First-principles data

trigonal SiTe2 (space group P-3m1), free-standing 2D crystal, 3 layers by DFT-LDA → density of electronic states g(E) within roughly 0.2 eV on either side of the Fermi level 0.486 states/eV per atom
(11-20) rhombohedral Ti2CO surface (space group R-3m), 6.0 Å film by DFT-LDA → density of electronic states g(E) within roughly 0.2 eV on either side of the Fermi level 0.568 states/eV per atom
monoclinic TaMoSe4 (space group Cm), free-standing 2D crystal, 1 layer by r2SCAN+rVV10 → density of electronic states g(E) within roughly 0.2 eV on either side of the Fermi level 0.516 states/eV per atom
(001) orthorhombic VW2Si6 surface (space group Immm), 9.5 Å film by GGA-PBEsol → density of electronic states g(E) within roughly 0.2 eV on either side of the Fermi level 0.536 states/eV per atom
ScRu, slab model of the (110) surface, about 9 Å thick, with Ti for the outermost Sc by GGA-PBE → density of electronic states g(E) within roughly 0.2 eV on either side of the Fermi level 0.860 states/eV per atom
CoNiGeSi, slab model of the (001) surface, about 9 Å thick (on the ordered crystal's own axes), with Pt for the outermost Co by GGA-PBEsol → density of electronic states g(E) within roughly 0.2 eV on either side of the Fermi level 0.465 states/eV per atom
Cu, slab model of the (110) surface, about 8 Å thick, with Ni for the outermost Cu by GGA-PBEsol (remark: doubtful) → density of electronic states g(E) within roughly 0.2 eV on either side of the Fermi level 1.096 states/eV per atom
SrCd (space group Pm-3m), (110) surface, 11.2 Å film by r²SCAN → density of electronic states g(E) within roughly 0.2 eV on either side of the Fermi level 0.886 states/eV per atom